Calculated properties

Formula  System  Method  Remark  Reaction enthalpy at 298 K [kJ/mol]
gas-phase reaction MoOF4 + SiH3OH → Mo(OSiH3)(OH)F4  second reactant: a molecular model of a lone silanol, in its smallest model; surface modeled: silica  r2SCAN-D4//ωB97X-D3(BJ)  not checked against measurements  -5.3
the gas-phase reaction AlCpI2 → AlCpI + I  -  optB88-vdW//PBE0-D3(BJ)  not checked against measurements  287.0